Calculated properties

Compound; Case; Functional; Remark; Result
hydroxylated monoclinic HfO2(-111), with 2.3 terminal OH and 2.3 bridging OH per nm²; "reaction O-[C3H9Si]* + Ru(EtCp)2 → O-Ru(EtCp)* + [C3H9Si]EtCp (Ru(EtCp)2 = bis(ethylcyclopentadienyl)ruthenium) at a full inhibitor layer of (dimethylamino)trimethylsilane (bound by SiMe3(NMe2) + H* → SiC3H9* + C2H7N; 3.1 per nm²), 1.31 nm² cell, gas at 10 Pa"; transition-state theory on HSE06-D3(BJ)//r2SCAN+rVV10; "not checked against measurements; crowded by its periodic images; from a constrained structure, not a true saddle; the final products' energy is unknown; with estimated vibrations"; "log10 of net reaction events per site per second at 150 °C, disregarding competing reactions -66.8; log10 of net reaction events per site per second at 250 °C, disregarding competing reactions -54.3; log10 of net reaction events per site per second at 350 °C, disregarding competing reactions -45.7"
bare cubic TaN(100), distorted; "reaction [C5H14NSi]* + HfCl4 → Cl* + [C5H14NSi]HfCl3* at a full inhibitor layer of (dimethylamino)trimethylsilane (bound by SiMe3(NMe2) → SiC5H14N* + ½ H2; 1.9 per nm²), lateral cell area: 1.54 nm²"; optB88-vdW//r2SCAN+rVV10; "not checked against measurements; from a constrained structure, not a true saddle; its electronic state is in doubt; other bonds change too; the ideal slab's distortion is peculiar to this cell; the true top may be higher"; "transition-state energy relative to the separated reactants 1.50 eV; energy barrier with respect to the adsorbed state 3.98 eV"